Simulation summary

At the HSE06 level, a (11-20)-oriented surface of Al2NP (space group P3m1, no. 156) (15.7 Å film) shows an ionization potential (IP) of 5.40 eV. At the PBEsol level, a (11-20)-oriented surface of Pb2S2SnTe (space group P3m1, no. 156) (6.5 Å film) shows an ionization potential (IP) of 4.29 eV.